Al8EuMn4 (I4/mmm) by DFT-r2SCAN → volume scaling exponent of the magnetic moment 0.82, K 87.2 GPa